Formula; Space group; Functional; Atomic volume [Å^3/atom]
Cd2MgBr6; P-3m1, #164; PET-OMAD-S (machine-learned potential); 28.0
HgZn3S2Te2; P3m1; PET-MAD-S 1.6 (machine-learned potential); 25.6